## MoTaSSe₃ [P3m1, #156]
HSE06 hybrid DFT results
remark: doubtful: it includes the strain energy of another functional's geometry
formation energy: -0.70 eV per atom

## In₂Ca₂SrAs₄ [P1, #1], P1 configuration
r2SCAN meta-GGA results
remark: doubtful: it includes the strain energy of another functional's geometry
formation energy: -0.98 eV per atom

## W3MoS6Se2 [P3m1]
optB88-vdW results
remark: doubtful: it includes the strain energy of another functional's geometry
formation energy: -0.89 eV per atom

## Sb₂Ga₂Se₃Te₃ [P2/m, #10]
optB88-vdW results
remark: doubtful: it includes the strain energy of another functional's geometry
formation energy: -0.19 eV per atom

## GaNi₂Co [P4/mmm, #123]
DFT-LDA results
formation energy: -0.23 eV per atom

## Gd2CoAl4Sn2 [I4/mmm]
DFT (PBEsol) results
formation energy: -0.59 eV per atom

## TiB₃ [R-3m, #166]
MS2 results
remark: doubtful: it includes the strain energy of another functional's geometry
formation energy: -0.53 eV per atom

## C₇H₃F₂N [P2₁/m, #11]
r²SCAN+rVV10+SOC results
formation energy: -0.27 eV per atom

## Sb₂Ga₃As₅ [Imm2, #44]
PET-OMat-S+D3(BJ) (machine-learned potential) results
formation energy: -0.07 eV per atom

## Ni12InSi3 [P4/mmm]
r2SCAN meta-GGA results
formation energy: -0.32 eV per atom

## Ta2MoFe [Fm-3m]
MACE-MPA-0 (machine-learned potential) results
formation energy: -0.18 eV per atom

## CsY2F7 [Cmmm]
HSE06 hybrid DFT results
formation energy: -4.11 eV per atom